Calculated properties

TASK on r2SCAN geometries predicts that α-Ga2O3 (R-3c) with Nb on 1.56% of the Ga sites (6.5×10²⁰ cm⁻³) (periodic array of neutral dopants, at the undoped r2SCAN lattice, no spin-orbit coupling) (remark: not checked against measurements) has a share of the conduction band edge on Nb of 0.2 % and a spin splitting of the conduction band edge (minority minus majority) of 0.017 eV.

r²SCAN gives a Ga atom (bonded to 4 O; to 5 O without the defect; 2.41 Å from the defect) at an O vacancy (charge 0; the missing O was bonded to 1 In and 2 Ga; nearest metals Ga at 1.5 Å, In at 1.9 Å, Ga at 2.4 Å, Ga at 3.3 Å and Ga at 3.7 Å) in amorphous multicomponent oxide with In, Ga and Zn cations in a mole ratio of 2:3:1 (remark: such values missed their lab check; a learned potential made the glass) a quadrupole coupling C_Q of ⁷¹Ga of -18.8 MHz and a field-gradient asymmetry η of 0.69.

BEEF-vdW on rev-vdW-DF2 geometries gives an ordered monolayer of the amine C6H7N (R-NH2 → RNH2*, R = phenyl) on clean copper (100) surface (4.51 molecules per nm², 2 per cell) (remark: not checked against measurements; not every molecule is bonded to the surface) a reaction energy per molecule (from the uncoated surface and the gas, negative if favourable) of -0.54 eV.

LAK on r2SCAN geometries gives an O atom (bonded to 3 Ga; 2.58 Å from the defect) at interstitial H (charge -1; as H on metal; nearest metals Ga at 1.6 Å, Ga at 1.7 Å, Ga at 2.7 Å, Ga at 3.1 Å and Ga at 3.1 Å) in a-In-Ga-O (cation ratio In:Ga = 1:5) (remark: such values missed their lab check; a learned potential made the glass; usually not the lowest form at this charge) a quadrupole coupling C_Q of ¹⁷O of 4.03 MHz.

r²SCAN predicts that diffusion of interstitial Cl in niobium trialuminide in I4/mmm (at the highest saddle for diffusion within the (001) plane, Cl next to 3 Al and 1 Nb) has a Bader charge of Cl of -1.40 e and a Bader volume of Cl of 17.4 Å³.

LAK + Landauer transport predicts that the Mo-decorated Σ3(111)/[1-10] coherent twin GB in fcc-Ir (substituting for Ir, 5.21 solute atoms per nm²) (remark: the same calculation in r2SCAN missed its lab check on pure metals' clean boundaries; may not be converged) has a specific resistance added to the clean boundary's of 0.317 fΩ m², a specific resistance of 0.416 fΩ m², a mean electron reflection probability of 43.7 % and a Landauer conductance per area of 1.048 ×10¹⁵ S/m².

GGA-PBEsol gives perovskite BaTiO3 with 4 Nd for Ba and 4 Al for Ti in 8 formula units (one quasi-random cell, stress-free, space group Cc, pseudocubic axes a ≤ b ≤ c) (remark: not checked against measurements) a lattice constant a of 3.863 Å, a lattice constant b of 3.863 Å, a lattice constant c of 3.871 Å, a volume per formula unit of 57.77 Å³, a mean bond angle at the anions that join octahedra of 169.4 degrees and a largest deviation of a cell angle from 90° of 0.2 degrees.

r²SCAN gives Li diffusing by the vacancy mechanism in rhenium in P6_3/mmc (on Re's site, paired with a vacancy of Re) (remark: this method missed its lab check on differences between solutes) an activation energy of diffusion with equilibrium vacancies of 4.78 eV and an activation energy of diffusion at a fixed vacancy concentration of 1.53 eV.

HSE06 on r2SCAN geometries gives Si3Ge in the P-4m2 structure with 2.08% substitution of Si by Be (7.5×10²⁰ cm⁻³) (ordered alloy, periodic array of neutral dopants, site beside 2 Si and 2 Ge, at the undoped r2SCAN lattice, site symmetry mm2, no spin-orbit coupling) (remark: not checked against measurements; another form is close in energy, and other methods may prefer it) a Fermi level below the valence band edge (undoped host with as many holes in rigid bands) of 0.423 eV and a density of states at the Fermi level (undoped host with as many holes in rigid bands) of 5.9e+21 per eV per cm³.

HSE predicts that the complex formed by Sc substituting for Si and interstitial H in 4H-carborundum (in its lowest form at each charge) (remark: not checked against measurements) has a change in formation energy at a hydrostatic volume change of -1.5% (charge 0) of 239 meV, a change in formation energy at a hydrostatic volume change of +1.5% (charge 0) of -234 meV, a change in formation energy at -2% biaxial strain in the (001) plane (charge 0) of 647 meV, a change in formation energy at +2% biaxial strain in the (001) plane (charge 0) of -660 meV, a change in formation energy at -1% strain under uniaxial stress along [100] in the most favourable orientation (charge 0) of 121 meV and a change in formation energy at +1% strain under uniaxial stress along [100] in the most favourable orientation (charge 0) of -145 meV.

ωB97M-V/SMD//B3LYP-D4 gives the second transition state in the aqueous cleavage of the Si-Si bond of Si(SiH3)F2-SiH3 (a cluster model of silicon) by water (2 further explicit waters, in pure water, associative path; at this point: Si-Si breaks and 2 H transfers) a Si-Si Wiberg bond order (bond to the leaving group) of 0.14, an intrinsic atomic orbital charge on the central Si of 1.58 e and an intrinsic atomic orbital charge on the leaving Si of -0.26 e.

HSE06 ΔSCF predicts that an N atom (bonded to 1 Al at 1.89 Å and 3 Ga at 1.95 to 1.96 Å; 3.2 Å from the defect's centre; 1.0 Å into the Al0.25Ga0.75N from the interface at the Ga face (0001) of GaN) at an N vacancy (charge 0; spin moment 1 μB; 1.6 Å into the GaN from the interface at the Ga face (0001) of GaN) in a stack of pseudomorphic Al0.25Ga0.75N on GaN(0001) (remark: atoms' shifts narrowly missed their lab check; one small model of the interface; the alloy is an ordered stand-in; the mean of any spin-split line) has a core-level N 1s binding-energy shift (relative to the same atom without the defect) of -0.21 eV.

r²SCAN predicts that a Ga atom (bonded to 4 O at 1.81 to 1.88 Å) (the higher in coupling of 2 such) in a-In-Ga-O (cation ratio In:Ga = 1:1) (defect-free, quenched sample 7) (remark: such values missed their lab check; a learned potential made the glass) has a quadrupole coupling C_Q of ⁷¹Ga of 19.1 MHz and a field-gradient asymmetry η of 0.41.

r2SCAN+rVV10 predicts that hydroxylated monoclinic ZrO2(-111), with 4.5 bridging OH per nm², after adsorbing 3.0 HCl per nm² (1.33 nm² cell) (remark: a rebuilt layer, which a real surface needn't reach) has a mean Bader charge before the modification (surface Zr bonded to 1 Cl of the added atoms) of 2.67 e, a mean Bader charge after the modification (surface Zr bonded to 1 Cl of the added atoms) of 2.66 e, a mean length of the intact back bonds to O before the modification (surface Zr bonded to 1 Cl of the added atoms) of 2.164 Å and a mean length of the intact back bonds to O after the modification (surface Zr bonded to 1 Cl of the added atoms) of 2.156 Å.

r2SCAN+rVV10 gives a surface Al atom (bonded to 3 O, and to Cl of the adsorbate; 0.1 Å below the adsorbate-free surface's top heavy atom) beside reacted BCl3 (split into BCl2 (on Al and O) and Cl (on Al)) on bare amorphous Al2O3 (coverage 0.90 per nm²) (remark: one small patch, and a learned potential made the glass; other products may be lower) a shortest bond length Al-O of 1.68 Å, a longest bond length Al-O of 1.80 Å and a bond length Al-Cl (to the adsorbate) of 2.26 Å.

HSE06-D3(BJ)//r2SCAN+rVV10 predicts that the etch step (*Ge)GeH2F → *GeF + GeH2(g) (GeH2 leaving) on Ge(111), with one H on each top Ge atom (1.25 nm² cell) (remark: r2SCAN+rVV10 missed its lab check on desorption) has a reaction energy (to the separated products) of 2.47 eV.

rev-vdW-DF2 gives the band of the C-C stretch of CH3 bonded to C (mixed with the rock of CH3 bonded to C; symmetric N-C stretch of CH bonded to two C and N; the highest in wavenumber of 3 such; one mode per cell) at the reacting site after the step SiH3(NiPr2) → SiH3* + NiPr2* on pristine Mo(110) (1.1 nm² cell) (remark: such values missed their lab check in r2SCAN+rVV10; the product may have lower forms) a harmonic wavenumber of 899 cm-1.

r2SCAN ΔSCF on r2SCAN+rVV10 geometries gives a surface Rh atom (bonded to 9 Rh, and to Cl of the adsorbate; 0.2 Å above the adsorbate-free surface's top heavy atom; one of 3 alike) beside intact adsorbed InCl3 on bare Rh(111) surface (coverage 1.01 per nm²) (remark: its lab check passed, but had no case like this; at best metastable, as a reacted form is lower) a core-level Rh 3d5/2 binding energy (from the Fermi level, calibrated to one measured line) of 306.99 eV, a core-level Rh 3d5/2 binding-energy shift (relative to the substrate's own line) of -0.23 eV, an initial-state part of the Rh 3d5/2 shift (relative to the substrate's own line) of -0.34 eV and a final-state (screening) part of the Rh 3d5/2 shift (relative to the substrate's own line) of 0.11 eV.

rev-vdW-DF2 predicts that H/ZrSi2(021) (Si-terminated surface) (axes c < a < b, the most weakly bound atom of an adsorbed layer of 9.8 H atoms/nm² (6 per cell), with the others left on the surface, most stable site) has a largest displacement of a host atom (in the cell, from all its H atoms together) of 0.31 Å and a strain energy of the host lattice (in the cell, from all its H atoms together) of 0.70 eV.

r²SCAN predicts that an O atom (bonded to 3 In; 3.95 Å from the defect) at an O vacancy with one H 3.9 Å away (charge -1; as H on metal; the missing O was bonded to 2 In and 1 Ga; the metals nearest to the vacant site are In at 1.6 Å, In at 2.0 Å, In at 2.9 Å, In at 3.5 Å and Ga at 3.5 Å) in low-density non-crystalline InGaZnO4 (mass density 5.24 g/cm³) (remark: such values missed their lab check; a learned potential made the glass; metals trap two of the electrons, and in HSE06 such forms are almost never as stable as charge +1) has a quadrupole coupling C_Q of ¹⁷O of 3.62 MHz and a field-gradient asymmetry η of 0.26.

r²SCAN predicts that the Sb primary knock-on atom (PKA) in diantimony tritelluride (tetradymite structure, bonded to 6 Te, 140-atom cell at 0 K, at r2SCAN+rVV10's lattice, kicked about 3° off the line of one of its bonds, away from that neighbour, 3° from pointing at a bonded neighbour, 127° from the c axis, on a line that passes 0.2 Å from the Te atom 3.2 Å ahead, one trajectory after a recoil of 22.6 eV) (remark: not checked against measurements) has an energy stored in the relaxed damage of 3.05 eV.

PBEsol on r2SCAN geometries gives Co diffusing by the vacancy mechanism in ScAl in Pm-3m (on Sc's site, paired with a vacancy of Sc) a magnetic moment of Co (at the transition state) of 0.17 μB.

PBEsol ΔSCF on r2SCAN+rVV10 geometries gives a C atom (bonded to 3 H and C) of intact adsorbed EtSH on bare Si0.5Ge0.5(100), with buckled dimers (p(2×2)) (coverage 0.82 per nm²) (remark: not checked against measurements; one random arrangement of the alloy) a core-level C 1s binding-energy shift (relative to C bonded to 3 H and C in gaseous EtSH) of -0.60 eV.

PBE0-D3(BJ) on r2SCAN+rVV10 geometries gives the reaction Ta-N + HCl → Ta-Cl + H-N of one molecule with one Ta-N bond in amorphous-phase Ta3N5 (at one 2.12 Å bond picked as typical, with the attacked Ta bonded to 6 N, and the leaving N to 4 Ta at angles of 88°, 99° and 171° to the bond) (remark: a learned potential made the glass) a theoretical gap of the cell at Γ (before the molecule comes) of 2.97 eV.

HSE06 ΔSCF on r2SCAN geometries predicts that an O atom (neighbours Zn at 1.90 Å (which has 3 O), In at 2.11 Å (6 O), In at 2.16 Å (3 O); 2.75 Å from the defect) at an O vacancy with one H 2.3 Å away (charge -1; as H on metal; the missing O was bonded to 1 In, 1 Ga and 1 Zn; the metals nearest to the vacant site are Ga at 1.6 Å, In at 1.8 Å, Zn at 2.6 Å, Zn at 2.9 Å and Ga at 3.4 Å) in amorphous multicomponent oxide with In, Ga and Zn cations in a mole ratio of 2:1:1 (remark: not checked against measurements; a learned potential made the glass; metals trap two of the electrons, and in HSE06 such forms are almost never as stable as charge +1; without the cell's charged background, about 0.2 eV higher per unit of positive charge) has a core-level O 1s binding-energy shift (relative to its element's mean in the defect-free film) of -0.99 eV.

binary-encounter-Bethe (BEB) theory on G0W0 levels//ωB97X-D3(BJ) gives gaseous SiH2(iPr) (name: dihydrido(isopropyl)silicon) (remark: not checked against measurements) an electron energy at the peak of the ionization cross section of 66 eV.

r2SCAN with a full core hole predicts that an O atom (neighbours Ga at 1.82 Å (which has 4 O), Zn at 1.94 Å (4 O), Zn at 2.10 Å (5 O)) in amorphous multicomponent oxide with In, Ga and Zn cations in a mole ratio of 5:1:3 (defect-free, quenched sample 5, 1 eV broadening, energy scale calibrated to ZnO's measured peak) (remark: not checked against measurements; a learned potential made the glass) has a peak cross-section of the O K-edge absorption (1st of 2 peaks) of 1.03 Mb and a peak cross-section of the O K-edge absorption (2nd of 2 peaks) of 0.85 Mb.

harmonic transition-state theory on RPBE//rev-vdW-DF2 predicts that HCOOH(ads) → CHOH(ads) + O(ads) on Ru(10-15) at a PhEt precoverage of 1.8 nm⁻² (1.69 nm² cell, PhEt: ethylbenzene) (remark: an adsorbed state may be short-lived) has a log10 of the forward rate constant in s⁻¹ (200 °C) of 3.0, a log10 of the forward rate constant in s⁻¹ (300 °C) of 4.6 and a log10 of the forward rate constant in s⁻¹ (400 °C) of 5.8.

LAK on r2SCAN geometries gives an O atom (of a hydroxyl; neighbours Zn at 2.01 Å (which has 4 O), In at 2.27 Å (5 O), In at 2.62 Å (7 O); H at 0.970 Å; 0.97 Å from the defect) at interstitial H (charge +1; as a hydroxyl; nearest metals Zn at 2.4 Å, In at 2.7 Å, In at 2.8 Å, Zn at 2.9 Å and Ga at 3.2 Å) in amorphous multicomponent oxide with In, Ga and Zn cations in a mole ratio of 1:4:1 (remark: such values missed their lab check; a learned potential made the glass) a quadrupole coupling C_Q of ¹⁷O of -6.40 MHz and a field-gradient asymmetry η of 0.13.

HSE06 ΔSCF on r2SCAN geometries gives the complex formed by Hf substituting for Al and a N-site vacancy in wurtzite aluminium nitride (charge -2, atom: Hf with 4 N at 2.13 to 2.94 Å and 3 Al at 2.70 to 2.76 Å, part of the defect) (remark: such values missed their lab check, which had only other elements; the frozen core may make Hf's shifts 10 to 20% too large) a core-level Hf 4f binding-energy shift (relative to Hf on Al's site at charge +1) of -3.75 eV.

r2SCAN+rVV10 predicts that the reaction Mg(dmae)* + F* → Mg vacancy + MgF(dmae)(g) (dmae = 2-dimethylaminoethoxide) at a top Mg atom (originally bonded to 5 F) on MgF2(110) surface (1.58 nm² cell) (remark: not checked against measurements) has a desorption energy of the etch product of 6.57 eV.

ωB97M-V//r2SCAN+rVV10 predicts that NbCl5 on H-terminated Si(111), all top-layer Si dangling bonds capped by H (coverage 0.87 per nm², intact) (remark: not checked against measurements) has an adsorption energy (negative if bound) of -0.48 eV.